According to r²SCAN, RbAg2Au3 intermetallic in P6/mmm, hexagonal has a volume of 21.9 Å^3/atom. At the r²SCAN level, TiW intermetallic in Fd-3m, cubic shows a volume of 16.1 Å^3/atom. According to r²SCAN, Hf3Co intermetallic in Cmcm, orthorhombic has a volume of 19.2 Å^3/atom. At the r²SCAN level, V6GeSi in Pm-3, cubic shows a volume of 13.0 Å^3/atom. At the r²SCAN level, Ge3Si in I-42d, tetragonal shows a volume of 22.0 Å^3/atom. At the r²SCAN level, Ba13GeO14 in P21/m, monoclinic shows a volume of 21.1 Å^3/atom. According to r²SCAN+U, the strontium copper oxide Sr4Cu2O7 in P21/c, monoclinic has a volume of 13.9 Å^3/atom. At the r²SCAN level, the calcium praseodymium cobalt phosphide CaPrCo4P4 in P4/mmm, tetragonal shows a volume of 14.7 Å^3/atom.